Calculations on a (001) thin film of TiNiCu$_2$ intermetallic (~10 Å thick ({001} of the parent tetragonal lattice)) with optB86b-vdW yield an electronic DOS in a window of about ±0.2 eV centered on the Fermi energy of 0.676 states/eV per atom.